Calculated properties

* polar o-Hf0.5Zr0.5O2 co-doped on the cation sublattice with Sc (12.5%) and W (6.25%), zero stress, single Hf13Zr13Sc4W2O64 SQS, single domain, axis 1 ∥ long axis, axis 3 ∥ P (fluorite reference): r2SCAN+rVV10 e33^clamped-ion 0.63 C/m2, ionic contribution to the piezoelectric coefficient e33 -2.37 C/m2, clamped-ion C33 441 GPa
* GaN (wurtzite), Zn content 25% and Ge content 25% of cation sites, 0 GPa, Ga24Zn12Ge12N48 quasirandom supercell, single configuration, one polar domain: r2SCAN+rVV10 e33^clamped-ion -0.88 C/m2, ionic contribution to the piezoelectric coefficient e33 1.57 C/m2, clamped-ion C33 454 GPa
* polar orthorhombic (Pca21) ZrO2 with Sc on 6.25% of the cation sites and Cl on 3.12% of the anion sites, stress-free, one quasi-random Zr30Sc2O62Cl2 cell, single domain, axis 1 the long one and 3 along the polarization as counted from fluorite: r2SCAN+rVV10 e33^clamped-ion 0.60 C/m2, ionic contribution to the piezoelectric coefficient e33 -2.44 C/m2, clamped-ion C33 403 GPa
* terbium-doped ZrO2 in the polar Pca2_1 phase, Tb on 18.8% of cation sites with compensating V_O on 4.69% of O sites, zero stress, single Zr26Tb6O61 SQS, single domain, axis 1 ∥ long axis, axis 3 ∥ P (fluorite reference): r2SCAN+rVV10 (remark: the polar phase is strongly distorted; a more distorted form of the stress-free polar phase is lower) e33^clamped-ion 0.42 C/m2, ionic contribution to the piezoelectric coefficient e33 -0.73 C/m2, clamped-ion C33 416 GPa
* polar o-HfO2 co-doped on the cation sublattice with Mg (3.12%) and Mo (3.12%), zero stress, single Hf30MgMoO64 SQS, single domain, axis 1 ∥ long axis, axis 3 ∥ P (fluorite reference): r2SCAN+rVV10 e33^clamped-ion 0.62 C/m2, ionic contribution to the piezoelectric coefficient e33 -2.09 C/m2, clamped-ion C33 453 GPa
* GaN (wurtzite), Ca content 4.17% and Sn content 4.17% of cation sites, 0 GPa, Ga44Ca2Sn2N48 quasirandom supercell, single configuration, one polar domain: r2SCAN+rVV10 e33^clamped-ion -0.84 C/m2, ionic contribution to the piezoelectric coefficient e33 1.72 C/m2, clamped-ion C33 436 GPa
* Hf0.5Zr0.5O2:(Al,H) in the polar Pca2₁ phase, 6.25% cation-site Al and 3.12% anion-site H, zero stress, single Hf15Zr15Al2O62H2 SQS, single domain, axis 1 ∥ long axis, axis 3 ∥ P (fluorite reference): r2SCAN+rVV10 e33^clamped-ion 0.57 C/m2, ionic contribution to the piezoelectric coefficient e33 -2.11 C/m2, clamped-ion C33 439 GPa
* scandium-doped ZrO2 in the polar Pca2_1 phase, Sc on 12.5% of cation sites with compensating V_O on 3.12% of O sites, film orientation (111), biaxial strain 0%, alloy model: one Zr28Sc4O62 SQS, domain state: single, tensor axes: 1 = long axis, 3 = P direction from the fluorite reference: r2SCAN+rVV10 (remark: the polar phase is strongly distorted; functionals disagree widely) e33^clamped-ion 0.51 C/m2, ionic contribution to the piezoelectric coefficient e33 -0.64 C/m2